DFT results

Compound & Space group & Case & Functional & Remark & Result \\
\hline
Mn2Co5Ni & I4/mmm & V substituting for Mn, 1 in 8 & r2SCAN & doubtful & N(E) within ~0.4 eV of E$_F$ 0.789 states/eV per atom; near-E$_F$ spin polarization -52.03 %; total magnetic moment per cell 59.5 μB; largest local spin magnetic moment μ$_{spin}$ 3.533 μB \\
CCrN$_4$Ti$_4$ & C2/m & neutral Ti-site vacancy (next to 2 C and 4 N), simulation box of 30 atoms & HSE06 & not the ground state & near-E$_F$ spin polarization -9.29 %; total magnetic moment per cell 6.625 μB; largest local spin magnetic moment μ$_{spin}$ 2.514 μB \\
Li2AgPSe4 & I-42m & - & HSE06 & doubtful: two programs disagree under PBEsol & cell parameter along the c axis 10.73 Å \\
Y$_2$NiF$_8$ (yttrium nickel fluoride) & C2/m & - & r2SCAN & - & largest local spin magnetic moment μ$_{spin}$ 1.753 μB \\